{"formula": "CuBSSe", "sg": "Cc", "case": "(010) surface, 14.4 Å film", "xc": "BEEF-vdW", "calculated energy gap [eV]": 1.36}
{"formula": "SbSe2", "sg": "C2/m", "xc": "rMGGAC", "calculated energy gap [eV]": 1.43}
{"formula": "intermetallic Sc3CuAl2", "sg": "P4/mmm", "case": "(101) facet, 15.3 Å film", "xc": "HSE06", "calculated energy gap [eV]": 0.00}
{"formula": "La2Au", "sg": "Pnma", "case": "(001) surface, 18.8 Å film", "xc": "r²SCAN+SOC", "calculated energy gap [eV]": 0.00}
{"formula": "Bi3Se3O", "sg": "P63/m", "case": "(0001) facet, 15.1 Å film", "xc": "HSE06", "calculated energy gap [eV]": 0.00}
{"formula": "intermetallic YZrZn2", "sg": "P4/mmm", "case": "(110) facet, 9.6 Å film", "xc": "MS-PBEl", "calculated energy gap [eV]": 0.00}
{"formula": "K2CaBr4 (potassium calcium bromide)", "sg": "C2/m", "case": "(100) facet, 12.2 Å film", "xc": "HSE06", "calculated energy gap [eV]": 5.38}
{"formula": "MgHf3N (magnesium hafnium nitride)", "sg": "R-3m", "xc": "LAK", "calculated energy gap [eV]": 0.00}
{"formula": "MgTiN2 (magnesium titanium nitride)", "sg": "R-3m", "case": "(10-10) facet, 6.1 Å film", "xc": "PBEsol", "calculated energy gap [eV]": 0.00}
{"formula": "HfZrMoIr", "sg": "F-43m", "case": "(110) surface, 9.2 Å film", "xc": "HSEsol+SOC", "calculated energy gap [eV]": 0.00}
{"formula": "intermetallic Ca4PdAu2Ag", "sg": "R-3m", "case": "(11-20) facet, 7.6 Å film", "xc": "r2SCAN", "calculated energy gap [eV]": 0.00}
{"formula": "Sr4Zn8SnGeSi6", "sg": "I-42m", "xc": "BEEF-vdW", "calculated energy gap [eV]": 0.00}
{"formula": "ScZr3Cu4", "sg": "P4/mmm", "case": "(110) surface, 6.8 Å film", "xc": "HSE06", "calculated energy gap [eV]": 0.00}
{"formula": "ordered K1.75Li0.25O", "sg": "P-43m", "xc": "HSE06", "calculated energy gap [eV]": 3.14}
{"formula": "SrSnS3 (strontium tin sulfide)", "sg": "R-3", "xc": "PBEsol", "calculated energy gap [eV]": 1.59}
{"formula": "GaAlBSb3", "sg": "Cm", "xc": "HSEsol", "calculated energy gap [eV]": 0.75}
{"formula": "Ti3N (titanium nitride)", "sg": "R-3c", "case": "(10-10) facet, 4.4 Å film", "xc": "LDA", "calculated energy gap [eV]": 0.00}
{"formula": "intermetallic Mg3Pd3Ga2", "sg": "Cmcm", "case": "(001) facet, 13.1 Å film", "xc": "HSE03", "calculated energy gap [eV]": 0.00}
{"formula": "Zr3C2N", "case": "(10-10) surface slab, about 8 Å thick ({211} on the underlying cubic axes), with Si for the outermost C", "xc": "HSE06", "calculated energy gap [eV]": 0.00}
{"formula": "Ta8Ni", "sg": "I4/mmm", "case": "(110) surface, 20.2 Å film", "xc": "HSE06", "calculated energy gap [eV]": 0.00}
{"formula": "Rb2LiCrBr6", "sg": "P-3m1", "case": "(10-10) surface, 18.9 Å film", "xc": "HISS", "calculated energy gap [eV]": 3.58}
{"formula": "Ir3Rh3Pt", "sg": "R-3", "xc": "r2SCAN", "calculated energy gap [eV]": 0.00}
{"formula": "intermetallic Y3ScIn4", "sg": "P4/mmm", "case": "(110) facet, 5.1 Å film", "xc": "HSE12s", "calculated energy gap [eV]": 0.00}
{"formula": "MgAuBiTe3", "sg": "P21/m", "case": "(100) surface, 8.4 Å film", "xc": "HSE12s", "remark": "doubtful: the smearing may have much effect on the result", "calculated energy gap [eV]": 0.00}